First-principles data

| formula | space group | theory | formation energy [eV/atom] |
|---|---|---|---|
| monoclinic RuAsP | P2/m, monoclinic | SCAN+rVV10 | -0.56 |
| rhombohedral magnesium zirconium lead oxide Mg2ZrPbO6 | R3, rhombohedral | r²SCAN | -2.63 |